Calculated properties

According to HSE06 on r²SCAN geometries, an O atom (bonded to 1 Ga and 2 Zn; to 1 Ga and 3 Zn without the defect; 3.24 Å from the defect) at an O vacancy holding one H (charge -1; as H on metal; the missing O was bonded to 1 Ga and 2 Zn; nearest metals Zn at 1.5 Å, Zn at 2.1 Å, Ga at 2.7 Å, Ga at 2.9 Å and Ga at 3.4 Å) in a-Ga-Zn-O (cation ratio Ga:Zn = 1:1) (remark: such values missed their lab check; a learned potential made the glass; metals trap two of the electrons) has a ¹⁷O quadrupole coupling constant (C_Q) of 3.59 MHz.
According to HSE06, Ru on Zr's site in monoclinic ZrO2 (space group P21/c) (charge -3, spin 1/2, about C1 symmetry, nucleus: Zr with 7 O at 2.12 to 2.30 Å and 1 Ru at 2.68 Å, 2.68 Å from the atom with the most spin) (remark: not checked against measurements; this charge is never the stable one) has a C_Q(⁹¹Zr) of 20.1 MHz and a quadrupolar asymmetry parameter η_Q of 0.88.